Computed values

Compound  Case  Functional  Remark  Shortest Pd-Pd distance in the cluster [angstrom]  Nearest-neighbor distance to a surface H atom [angstrom]  q_B(cluster) [e]  Cluster net spin magnetic moment from Hirshfeld analysis [Bohr magnetons]  Adhesion energy of the cluster to the support, without cluster relaxation energy (positive = attractive) [eV]
a 6-atom Pd cluster on TiN(111), with a full layer of NH in the places of the next N  lowest flat-lying form  r2SCAN+rVV10  an idealized termination; the flat form isn't level  2.56  2.06  0.01  1.2  3.83